{"compound": "CaGdCuSe₂S", "space_group": "Cmcm", "method": "r²SCAN", "mean Bader atomic volume of calcium [Å^3]": 14.3, "mean Bader atomic volume of gadolinium [Å^3]": 16.5, "mean Bader atomic volume of copper [Å^3]": 13.9, "mean Bader atomic volume of selenium [Å^3]": 31.7, "mean Bader atomic volume of sulfur [Å^3]": 26.4}